Computed values

monoclinic HfO2 (space group P21/c) in which lanthanum substitutes for 6.25% of the cations, filling one by one consecutive cation layers normal to b of the polar phase, and 1.56% of the oxygen sites are left empty to compensate, Hf30La2O63 supercell, zero stress by LDA (remark: not checked against measurements) → shortest cell edge in the pseudocubic setting 5.074 Å, length of the middle pseudocubic axis 5.172 Å, maximum pseudocubic lattice parameter 5.224 Å
antipolar orthorhombic (Pbca) ZrO2 with S on 1.56% of the anion sites, Zr32O63S supercell, zero stress by LDA (remark: not checked against measurements) → shortest cell edge in the pseudocubic setting 5.004 Å, length of the middle pseudocubic axis 5.038 Å, maximum pseudocubic lattice parameter 5.230 Å